Compound, Case, Functional, Directionally averaged hole effective mass (harmonic mean) [m0], measured
8H-ZnS, "+2.4% biaxial strain in the (11-20) plane, other dimensions held", DFT-LDA, 0.391, unstrained ZnS (phase not stated): hole mass = 0.57 m_e (average weighted mass)